{"formula": "MgZnMo2O8", "sg": "P2", "xc": "HSE06@PBE", "calculated minimum direct band gap [eV]": 4.238}
{"formula": "Ca2PbCl6", "sg": "P-31m", "xc": "r²SCAN+D3(BJ)", "conduction-band effective mass [m_0]": 2.24}
{"formula": "Ca8Pt", "sg": "Fm-3m", "xc": "PBEsol", "remark": "without LO-TO splitting", "top zone-centre optical mode [cm-1]": 220}
{"formula": "Ba3CaS4", "sg": "Pmma", "xc": "r²SCAN+D4", "remark": "doubtful: it includes the strain energy of another functional's geometry", "ΔHf [eV per atom]": -2.42}
{"formula": "InSc3N4", "sg": "Imm2", "case": "in the unit cell of GaSc3N4", "xc": "PBEsol", "polycrystalline transverse sound velocity [km s⁻¹]": 3.198, "elastic Debye temperature θD [K]": 461.4}
{"formula": "Sc2LiGa2", "sg": "P4/mbm", "xc": "r2SCAN", "average DOS within approximately ±0.2 eV of the Fermi level [states/eV per atom]": 0.712}
{"formula": "MgAgAlSe3", "sg": "Cm", "xc": "evGW0@r²SCAN", "calculated minimum direct band gap [eV]": 2.397}
{"formula": "BaRuPF", "sg": "P4/nmm", "xc": "PET-MAD-S 1.6 (machine-learned potential)", "atomic volume [Å³ per atom]": 19.6}